{"compound": "δ-hafnium nitride", "system": "substitutional H impurity at the N site (HN), 1 in 16", "method": "PBE", "substitution energy [eV]": 2.76}
{"compound": "Al5Sb3PAs", "space_group": "P1", "method": "MACE-MPA-0 (machine-learned potential)", "energy of formation [eV/atom]": -0.29}
{"compound": "NiPdGe₂", "space_group": "Pmn2₁", "method": "MACE-MPA-0 (machine-learned potential)", "shear modulus (Hill average) [GPa]": 44.24, "Young's modulus (Hill average) [GPa]": 118.1, "Poisson's ratio (Hill average)": 0.335, "longitudinal speed of sound in a polycrystal [km/s]": 4.579, "transverse speed of sound in a polycrystal [km/s]": 2.281, "elastic Debye temperature [K]": 307.9}
{"compound": "SnGe₃O₈", "space_group": "C2/m", "method": "PBEsol", "hole mass (harmonic mean over directions) [m_e]": 1.332, "highest zone-centre vibration of the computed cell [cm⁻¹]": 792.1}